First-principles data

clean (111) surface of platinum, surface Pt atom (bonded to 9 Pt, and to C and O of the adsorbate; 0.4 Å above the adsorbate-free surface's top heavy atom) beside the adsorbed product of the step OMe* → O* + CH3* (earlier: OMe is adsorbed alone), θ = 0.94 nm⁻² | PBEsol ΔSCF on r2SCAN+rVV10 geometries (remark: the program warned about the relaxation's electronic state; the product may have lower forms) | core-level Pt 4f7/2 binding energy (from the Fermi level, calibrated to one measured line) 71.64 eV | core-level Pt 4f7/2 binding-energy shift (relative to the substrate's own line) 0.58 eV